wz-AlN with a cation-site In concentration of 33.3%, (0001)-oriented film at -2% biaxial strain, single Al32In16N48 special quasirandom structure by DFT (r2SCAN) (remark: the same calculation in r2SCAN+rVV10 missed its lab check) -> thickness-extensional coupling factor squared, k_t² 2.6 %